First-principles data

According to DFT-PBEsol, MnFe8Co3Ni4 [P4mm] (remark: doubtful) has a bulk modulus of 198 GPa.
According to MACE-MPA-0 (machine-learned potential), NiPd2Co2 [I4mm, #107] has a bulk modulus of 184 GPa.
According to DFT-PBEsol, half-Heusler BiMgLi [F-43m, #216] has a bulk modulus of 34 GPa.
According to MACE-MPA-0 (machine-learned potential), Y8Co3CuS4 [Cm] has a bulk modulus of 76 GPa.
At the DFT-PBEsol level, Ru2SrO6 [P-31m, #162] shows a bulk modulus of 101 GPa.
According to PET-OMat-S (machine-learned potential), ZnGa2S2Te2 [P1] has a bulk modulus of 35 GPa.
According to PET-OMat-S (machine-learned potential), TiNb3Hf2C6 [C2/m, #12] has a bulk modulus of 257 GPa.
At the DFT-PBEsol level, In3S4 [Fd-3m] shows a bulk modulus of 62 GPa.
According to SevenNet-l3i5 (machine-learned potential), FeSeO4 [Pmn2_1, #31] (remark: not the ground state) has a bulk modulus of 67 GPa.
At the hybrid DFT (HSE06) level, RuFe5Ti3Si3 [Imm2, #44] shows a bulk modulus of 260 GPa.
At the DFT-PBEsol level, BiLa2SbO4Te2 [Amm2, #38] shows a bulk modulus of 73 GPa.
According to DFT (r2SCAN), TiRb2BrCl5 [I4mm, #107] has a bulk modulus of 15 GPa.
At the PET-OMAD-S (machine-learned potential) level, LaInSe2 [R-3m] shows a bulk modulus of 46 GPa.
According to PET-OMat-S (machine-learned potential), Co5Fe2Si [Pbam, #55] has a bulk modulus of 186 GPa.
According to PET-OMat-S (machine-learned potential), Co2IrNiTi8 [I4/mmm, #139] has a bulk modulus of 148 GPa.
At the SevenNet-0 (machine-learned potential) level, NbCuO3 [P2_1/c, #14] shows a bulk modulus of 157 GPa.